At the HSE level, FK2O3Ta (I4mm) shows a calculated lowest direct bandgap of 4.72 eV, a calculated band gap with SOC of 3.84 eV and a calculated direct band gap with SOC of 4.62 eV.